HSE run on RbTl3Mn2Cl9 [P-3m1] finished: size of the largest magnetic moment inside any manganese atomic sphere = 4.15 μ_B